Simulation summary

Q: What does r2SCAN+rVV10 give for HfCp(NMe2)3 adsorbed on Si(100)-(2×1), with one NH2 and one H on each dimer, and every NH2 on the same side of the row (intact molecule, surface coverage 0.85 nm^-2)?
A: The surface distortion energy is 0.05 eV, the adsorbate deformation energy is 0.04 eV, the adsorbate-surface interaction energy relative to the deformed fragments is -0.83 eV and the adsorption energy contribution from nonlocal vdW correlation is -0.55 eV.

Task: estimate the r2SCAN+rVV10 result for PH3 adsorbed on bare Nb(110) (coverage 0.81 per nm², intact) (remark: partly dissociated, with a bond stretched by over 18%; at best metastable, as a reacted form is lower in r2SCAN+rVV10).
Answer: surface distortion energy 0.20 eV, adsorbate deformation energy 0.90 eV, adsorbate-surface interaction energy relative to the deformed fragments -3.19 eV, adsorption energy contribution from nonlocal vdW correlation -0.24 eV, ΔZPE_ads -0.06 eV and ω_max of the adsorbate (harmonic) 2371 cm^-1

Task: estimate the r2SCAN+rVV10 result for NF3 on anatase TiO2(101) with a fluorinated surface of 5.2 terminal F and 5.2 bridging F per nm² (intact molecule, surface coverage 0.86 nm^-2).
Answer: surface distortion energy 0.00 eV, adsorbate deformation energy 0.00 eV, adsorbate-surface interaction energy relative to the deformed fragments -0.24 eV, adsorption energy contribution from nonlocal vdW correlation -0.16 eV, ΔZPE_ads 0.02 eV and ω_max of the adsorbate (harmonic) 1050 cm^-1

Task: estimate the r2SCAN+rVV10 result for Si2Cl6 on clean Si0.5Ge0.5(100)-p(2×2) with buckled dimers (intact molecule, surface coverage 0.82 nm^-2) (remark: one random arrangement of the alloy; at best metastable, as a reacted form is lower in r2SCAN+rVV10).
Answer: surface distortion energy 0.45 eV, adsorbate deformation energy 3.12 eV, adsorbate-surface interaction energy relative to the deformed fragments -4.30 eV and adsorption energy contribution from nonlocal vdW correlation -0.59 eV

Q: What does r2SCAN+rVV10 give for WF6 adsorbed on bare tetragonal SrTiO3(001), TiO2-ended (coverage 0.83 per nm², intact) (remark: the real surface's reconstruction is left out; at best metastable, as a reacted form is lower in r2SCAN+rVV10)?
A: The surface distortion energy is 2.01 eV, the adsorbate deformation energy is 3.68 eV, the adsorbate-surface interaction energy relative to the deformed fragments is -8.23 eV and the adsorption energy contribution from nonlocal vdW correlation is -0.43 eV.

Q: What does r2SCAN+rVV10 give for W(CO)6 adsorbed on bare GaAs(110) (coverage 0.74 per nm², intact)?
A: The surface distortion energy is 0.01 eV, the adsorbate deformation energy is 0.01 eV, the adsorbate-surface interaction energy relative to the deformed fragments is -0.60 eV and the adsorption energy contribution from nonlocal vdW correlation is -0.38 eV.

Q: What does r2SCAN+rVV10 give for Si2H6 adsorbate on a clean bixbyite Y2O3(111) slab (intact molecule, surface coverage 0.52 nm^-2) (remark: at best metastable, as a reacted form is lower in r2SCAN+rVV10)?
A: The surface distortion energy is 0.73 eV, the adsorbate deformation energy is 2.38 eV, the adsorbate-surface interaction energy relative to the deformed fragments is -4.54 eV and the adsorption energy contribution from nonlocal vdW correlation is -0.34 eV.

Task: estimate the r2SCAN+rVV10 result for ZnEt2 adsorbed on bare α-Al2O3(1-102) (coverage 0.82 per nm², intact).
Answer: surface distortion energy 0.29 eV, adsorbate deformation energy 0.49 eV, adsorbate-surface interaction energy relative to the deformed fragments -2.46 eV and adsorption energy contribution from nonlocal vdW correlation -0.56 eV